Simulation summary

- amorphous InGaZnO$_{4}$ cooled from the melt at 270 K/ps, Zn atom (with a share of the trapped electrons; neighbours O at 1.98, 2.05 and 2.23 Å; nearest metal In at 2.66 Å; 1.99 Å from the defect) at an O vacancy holding one H (charge -1; as H on metal; the missing O was bonded to 2 In, 1 Ga and 1 Zn; nearest metals In at 1.9 Å, Ga at 1.9 Å, Zn at 2.0 Å, In at 2.7 Å and Ga at 3.6 Å): r2SCAN ΔSCF (remark: not checked against measurements; a learned potential made the glass; it may ionize in a larger cell; metals trap two of the electrons, and in HSE06 such forms are almost never as stable as charge +1; without the cell's charged background, about 0.2 eV higher per unit of positive charge) Zn 2p core-level binding energy shift relative to the Zn average in the defect-free film 0.16 eV
- amorphous ternary oxide containing indium and zinc in a mole ratio of 1 to 1, nearest metal to an H on metal at interstitial H (charge -1): HSE06 ΔSCF on r2SCAN geometries (remark: not checked against measurements; a learned potential made the glass; without the cell's charged background, about 0.2 eV higher per unit of positive charge; some sites may ionize in a larger cell; some sites include a lasting rearrangement of the glass; most sites probably have a lower form) Zn 2p core-level shift (CLS) averaged over 10 Zn sites and referenced to the mean Zn binding energy in the defect-free film -0.01 eV, lower end of the range of Zn 2p binding-energy shifts ΔE$_{b}$ at 10 Zn sites (zero at the Zn mean of the film without defects) -0.45 eV, Zn 2p binding energy minus its mean over Zn atoms in the defect-free film, highest of 10 sites where the atom in question is Zn 0.41 eV, mean core-level binding-energy shift ΔE$_{B}$ of Zn 2p (7 sites bonded to 3 O and 1 H, zero at the Zn average of the defect-free film) 0.04 eV, mean core-level binding-energy shift ΔE$_{B}$ of Zn 2p (3 sites bonded to 4 O and 1 H, zero at the Zn average of the defect-free film) -0.13 eV
- amorphous In-Zn oxide (In:Zn = 1:2), Zn atom (neighbours O at 2.04, 2.07, 2.23, 2.29 and 2.39 Å; H at 1.71 Å; nearest metal Zn at 2.74 Å; 1.71 Å from the defect) at an O vacancy holding two H (charge 0; as two H on metals; the missing O was bonded to 2 In and 2 Zn; nearest metals Zn at 1.9 Å, In at 2.1 Å, In at 2.2 Å, Zn at 3.0 Å and Zn at 3.3 Å): HSE06 ΔSCF on r2SCAN geometries (remark: not checked against measurements; a learned potential made the glass) Zn 2p core-level binding energy shift relative to the Zn average in the defect-free film -0.29 eV
- amorphous ternary oxide containing indium and zinc in a mole ratio of 5 to 1, Zn atom (neighbours O at 1.93, 1.95 and 1.95 Å; H at 1.71 Å; nearest metal In at 2.92 Å; 1.71 Å from the defect) at an O vacancy holding one H (charge +1; as H on metal; the missing O was bonded to 1 In and 2 Zn; nearest metals In at 1.8 Å, Zn at 2.1 Å, Zn at 2.7 Å, In at 3.6 Å and In at 3.6 Å): LAK ΔSCF on r2SCAN geometries (remark: not checked against measurements; a learned potential made the glass; without the cell's charged background, about 0.2 eV higher per unit of positive charge) Zn 2p core-level binding energy shift relative to the Zn average in the defect-free film 0.45 eV
- amorphous SiO2 on amorphous InGaZnO4 (model 2), Zn atom (bonded to 4 O at 1.97 to 2.06 Å; 2.5 Å from the defect's centre; 2.1 Å into the amorphous InGaZnO4 from the interface) at interstitial H (charge +1; 0.1 Å into the amorphous InGaZnO4 from the interface) in a stack: HSE06 ΔSCF (remark: atoms' shifts narrowly missed their lab check; one small model of the interface) XPS binding-energy shift of Zn 2p from the same atom's defect-free value 0.95 eV
- a-In–Ga–Zn–O with cation ratio In:Ga:Zn = 2:1:2, Zn atom (with a share of the trapped electrons; neighbours O at 1.99, 2.06 and 2.14 Å; nearest metal Zn at 2.50 Å; 1.78 Å from the defect) at an O vacancy (charge 0; the missing O was bonded to 1 In, 1 Ga and 2 Zn; nearest metals Zn at 1.6 Å, Ga at 1.8 Å, Zn at 1.8 Å, In at 2.9 Å and Zn at 3.4 Å): LAK ΔSCF on r2SCAN geometries (remark: not checked against measurements; a learned potential made the glass) Zn 2p core-level binding energy shift relative to the Zn average in the defect-free film 0.04 eV
- amorphous ternary oxide containing indium and zinc in a mole ratio of 1 to 5, Zn atom (neighbours O at 1.92, 2.05 and 2.05 Å; H at 1.66 Å; nearest metal Zn at 2.72 Å; 1.66 Å from the defect) at an O vacancy holding one H (charge -1; as H on metal; the missing O was bonded to 1 In and 3 Zn; nearest metals Zn at 1.8 Å, Zn at 2.2 Å, In at 2.3 Å, Zn at 2.5 Å and Zn at 3.1 Å): HSE06 ΔSCF on r2SCAN geometries (remark: not checked against measurements; a learned potential made the glass; it may ionize in a larger cell; metals trap two of the electrons, and in HSE06 such forms are almost never as stable as charge +1; without the cell's charged background, about 0.2 eV higher per unit of positive charge) Zn 2p core-level binding energy shift relative to the Zn average in the defect-free film 0.41 eV
- a-Al$_{2}$O$_{3}$ on a-InGaZn$_{4}$O$_{7}$, Zn atom (bonded to 3 O at 1.95 to 2.07 Å; 2.0 Å from the defect's centre; 1.1 Å into the amorphous InGaZn4O7 from the interface) at N on O's site with added H (charge 0; 1.7 Å into the amorphous InGaZn4O7 from the interface) in a stack: HSE06 ΔSCF (remark: atoms' shifts narrowly missed their lab check; one small model of the interface; a lower structure may be missing) XPS binding-energy shift of Zn 2p from the same atom's defect-free value 0.26 eV
- zinc monoxide, point defect Sn$_{\mathrm{Zn}}$, charge +2, atom: Zn with 4 O at 1.93 to 2.09 Å, 3.3 Å from the defect: PBEsol ΔSCF on r2SCAN geometries (remark: such values missed their lab check, which had only other elements) ΔE$_{B}$(Zn 2p) relative to the perfect crystal 0.95 eV
- a-In–Ga–Zn–O with cation ratio In:Ga:Zn = 2:2:1, Zn atom (neighbours O at 1.91, 1.94, 1.99 and 2.02 Å; nearest metal In at 3.08 Å), defect-free, quenched sample 3: r2SCAN ΔSCF (remark: not checked against measurements; a learned potential made the glass) Zn 2p core-level binding energy shift relative to the Zn average in the defect-free film 0.21 eV
- a-In–Ga–Zn–O with cation ratio In:Ga:Zn = 4:2:3, Zn atom (with a share of the trapped electrons; neighbours O at 1.92, 2.01 and 2.09 Å; nearest metal In at 2.65 Å; 4.87 Å from the defect) at interstitial H (charge -1; as a hydroxyl; nearest metals In at 2.6 Å, In at 2.8 Å, Zn at 2.8 Å, In at 2.9 Å and Zn at 3.0 Å): HSE06 ΔSCF on r2SCAN geometries (remark: not checked against measurements; a learned potential made the glass; it may ionize in a larger cell; metals trap two of the electrons, and in HSE06 such forms are almost never as stable as charge +1; without the cell's charged background, about 0.2 eV higher per unit of positive charge) Zn 2p core-level binding energy shift relative to the Zn average in the defect-free film -0.25 eV
- amorphous ternary oxide containing gallium and zinc in a mole ratio of 1 to 1, Zn atom (neighbours O at 1.92, 1.96, 2.00 and 2.16 Å; nearest metal Ga at 2.84 Å), defect-free, quenched sample 1: r2SCAN ΔSCF (remark: not checked against measurements; a learned potential made the glass) Zn 2p core-level binding energy shift relative to the Zn average in the defect-free film 0.32 eV
- a-In–Ga–Zn–O with cation ratio In:Ga:Zn = 1:1:2, Zn atom (neighbours O at 1.87, 1.89 and 1.94 Å; nearest metal Ga at 2.94 Å; 2.23 Å from the defect) at interstitial H (charge +1; as a hydroxyl; nearest metals Zn at 2.2 Å, Zn at 2.5 Å, In at 2.6 Å, In at 2.8 Å and In at 2.8 Å): LAK ΔSCF on r2SCAN geometries (remark: not checked against measurements; a learned potential made the glass; without the cell's charged background, about 0.2 eV higher per unit of positive charge) Zn 2p core-level binding energy shift relative to the Zn average in the defect-free film 0.49 eV
- amorphous HfO2 on amorphous InGaZnO4, Zn atom (bonded to 5 O at 1.96 to 2.27 Å; 2.7 Å from the defect's centre; 0.3 Å into the amorphous InGaZnO4 from the interface) at an O vacancy with added H (charge +3; 0.2 Å into the amorphous InGaZnO4 from the interface) in a stack: r2SCAN ΔSCF on HSE06 geometries (remark: atoms' shifts narrowly missed their lab check; one small model of the interface; includes a wider rearrangement of the stack; atoms move off their sites; the passivant doesn't stay bonded at the defect) E$_{B}$ − ⟨E$_{B}$⟩ for Zn 2p (average taken inside the amorphous InGaZnO$_{4}$ without the defect) -0.21 eV
- a-In–Ga–Zn–O with cation ratio In:Ga:Zn = 1:3:2, Zn atom (neighbours O at 2.01, 2.04, 2.10, 2.10 and 2.19 Å; nearest metal Zn at 3.01 Å), defect-free, quenched sample 5: HSE06 ΔSCF on r2SCAN geometries (remark: not checked against measurements; a learned potential made the glass) Zn 2p core-level binding energy shift relative to the Zn average in the defect-free film -0.08 eV
- a-In–Ga–Zn–O with cation ratio In:Ga:Zn = 3:1:2, Zn atom (neighbours O at 1.98, 2.00, 2.09 and 2.33 Å; H at 1.67 Å; nearest metal Ga at 2.99 Å; 1.67 Å from the defect) at an O vacancy holding one H (charge -1; as H on metal; the missing O was bonded to 2 In, 1 Ga and 1 Zn; nearest metals Ga at 1.9 Å, Zn at 1.9 Å, In at 2.1 Å, In at 2.3 Å and In at 3.7 Å): HSE06 ΔSCF on r2SCAN geometries (remark: not checked against measurements; a learned potential made the glass; metals trap two of the electrons, and in HSE06 such forms are almost never as stable as charge +1; without the cell's charged background, about 0.2 eV higher per unit of positive charge) Zn 2p core-level binding energy shift relative to the Zn average in the defect-free film 0.21 eV
- amorphous In-Ga-Zn oxide (In:Ga:Zn = 1:1:4), Zn atom (neighbours O at 1.96, 1.96, 1.97 and 2.03 Å; nearest metal Zn at 2.87 Å), defect-free, quenched sample 3: r2SCAN ΔSCF (remark: not checked against measurements; a learned potential made the glass) Zn 2p core-level binding energy shift relative to the Zn average in the defect-free film -0.03 eV
- rutile tin(IV) oxide, Zn$_{\mathrm{Sn}}$–Ta$_{\mathrm{Sn}}$ center, charge -1, atom: Zn with 6 O at 2.04 to 2.30 Å, part of the defect: r2SCAN ΔSCF (remark: such values missed their lab check, which had only other elements) ΔE$_{B}$(Zn 2p) relative to Zn_Sn (q = -2) 0.89 eV, initial-state contribution to the Zn 2p core-level shift relative to substitutional Zn on the Sn site in charge state -2 0.91 eV, core-hole screening contribution to the Zn 2p binding-energy shift with respect to substitutional Zn_Sn with charge -2 -0.02 eV
- amorphous In-Ga-Zn oxide (In:Ga:Zn = 2:1:1), Zn atom (neighbours O at 1.93, 1.94, 1.95 and 1.99 Å; nearest metal Zn at 2.73 Å), defect-free, quenched sample 1: r2SCAN ΔSCF (remark: not checked against measurements; a learned potential made the glass) Zn 2p core-level binding energy shift relative to the Zn average in the defect-free film -0.35 eV
- a-In–Ga–Zn–O with cation ratio In:Ga:Zn = 2:1:3, Zn atom (neighbours O at 1.91, 1.97 and 2.08 Å; H at 1.61 Å; nearest metal Zn at 3.03 Å; 1.61 Å from the defect) at an O vacancy holding one H (charge -1; as H on metal; the missing O was bonded to 2 In and 1 Zn; nearest metals Zn at 1.8 Å, In at 2.1 Å, In at 2.3 Å, In at 3.3 Å and In at 3.4 Å): r2SCAN ΔSCF (remark: not checked against measurements; a learned potential made the glass; metals trap two of the electrons, and in HSE06 such forms are almost never as stable as charge +1; includes a lasting rearrangement of the glass; without the cell's charged background, about 0.2 eV higher per unit of positive charge) Zn 2p core-level binding energy shift relative to the Zn average in the defect-free film 0.41 eV
- gallium mononitride, Zn$_{\mathrm{Ga}}$–O$_{\mathrm{N}}$ center, charge 0, atom: Zn with 3 N at 1.98 Å and 1 O at 2.19 Å, part of the defect: PBEsol ΔSCF on r2SCAN geometries (remark: such values missed their lab check, which had only other elements) ΔE$_{B}$(Zn 2p) relative to Zn_Ga (q = -1) 0.85 eV
- a-In–Ga–Zn–O with cation ratio In:Ga:Zn = 3:1:1, nearest metal to an H on metal at an O vacancy holding two H (charge 0): LAK ΔSCF on r2SCAN geometries (remark: not checked against measurements; a learned potential made the glass) Zn 2p core-level shift (CLS) averaged over 4 Zn sites and referenced to the mean Zn binding energy in the defect-free film 0.13 eV, lower end of the range of Zn 2p binding-energy shifts ΔE$_{b}$ at 4 Zn sites (zero at the Zn mean of the film without defects) -0.26 eV, Zn 2p binding energy minus its mean over Zn atoms in the defect-free film, highest of 4 sites where the atom in question is Zn 0.53 eV, 1σ of the Zn 2p CLS (N = 4 sites with Zn as that atom) 0.34 eV
- amorphous ternary oxide containing indium and zinc in a mole ratio of 1 to 3, Zn atom (with a share of the trapped electrons; neighbours O at 1.98, 2.06 and 2.07 Å; nearest metal Zn at 2.61 Å; 1.7 Å from the defect) at an O vacancy (charge 0; the missing O was bonded to 1 In and 3 Zn; nearest metals Zn at 1.7 Å, Zn at 1.8 Å, In at 2.0 Å, Zn at 2.4 Å and In at 3.3 Å): r2SCAN ΔSCF (remark: not checked against measurements; a learned potential made the glass) Zn 2p core-level binding energy shift relative to the Zn average in the defect-free film 0.19 eV
- a-HfO$_{2}$ on a-In$_{3}$GaZn$_{2}$O$_{8}$, Zn atom (bonded to 3 O at 1.87 to 2.06 Å and 1 N at 1.94 Å; bonded to the added N; 1.3 Å into the amorphous In3GaZn2O8 from the interface) at N on O's site with added H (charge +2; 1.6 Å into the amorphous In3GaZn2O8 from the interface) in a stack: r2SCAN ΔSCF on HSE06 geometries (remark: atoms' shifts narrowly missed their lab check; one small model of the interface; includes a wider rearrangement of the stack; a lower structure may be missing) XPS binding-energy shift of Zn 2p from the same atom's defect-free value 0.08 eV